1. stannite CdCu₂GeSe₄ in I4̄2m, Ta_{Cd} defect, 1 out of 4: LDA (remark: doubtful: it includes the strain energy of another functional's geometry) substitution energy E_sub 1.33 eV
2. lonsdaleite Ge, Bi_{Ge} defect, 1 out of 48: LDA (remark: doubtful: it includes the strain energy of another functional's geometry) substitution energy E_sub 1.17 eV
3. Al₂La₃O₇ in I4/mmm, In_{Al} defect, 1 out of 8: BEEF-vdW (remark: doubtful: it includes the strain energy of another functional's geometry) substitution energy E_sub 5.36 eV
4. A15 W₃Si, Al_{Si} defect, 1 out of 8: r2SCAN+D3(BJ) substitution energy E_sub -0.14 eV
5. ZnPt₉Hf₂ in P4/mmm, Au_{Pt} defect (site 2 of 4), 1 out of 18: PBEsol substitution energy E_sub 0.69 eV
6. Sc₂SbTe in R3̄m, Zr_{Sc} defect, 1 out of 14: PET-OMAD-S (machine-learned potential) substitution energy E_sub 0.97 eV
7. Al₉Cu₂Ag₂Ni₂ in P3m1, Fe_{Cu} defect (site 2 of 2), 1 out of 6: GAM (remark: doubtful: it includes the strain energy of another functional's geometry) substitution energy E_sub -0.25 eV
8. thortveitite-type Sc₂Ge₂O₇ in C2/m, Cu_{Ge} defect, 1 out of 8: PBEsol substitution energy E_sub 6.06 eV
9. InSn2Sb3 in I4/mmm, Se substituting for Sb (next to 1 In and 5 Sn), 1 in 15: LDA (remark: doubtful: it includes the strain energy of another functional's geometry) substitution energy E_sub -0.81 eV
10. GaPtSc in P6̄m2, Mg_{Sc} defect, 1 out of 12: HSE06 (remark: doubtful) substitution energy E_sub 1.35 eV
11. RuNiGaAl in Pmmm, Sn substituting for Al, 1 in 8: r2SCAN+SOC substitution energy E_sub 2.20 eV
12. Zn₃Pt₂Sr in P6/mmm, La_{Sr} defect, 1 out of 6: PBEsol substitution energy E_sub -0.54 eV